Simulation summary

RuBaO4 [P2_1/c, No. 14], gap: HSE06, wavelength: 225, period: 100, width: 30, height: 150
functional: r2SCAN with the gap of HSE06, with independent particles
film RI at 225 nm: 2.14
k (film, λ = 225 nm): 0.43

MgV2O6 (magnesium metavanadate) [P-1, No. 2], gap: HSE06, wavelength: 225, period: 91, width: 27, height: 136
functional: r2SCAN+U with the gap of HSE06, with independent particles
film RI at 225 nm: 2.74
k (film, λ = 225 nm): 1.24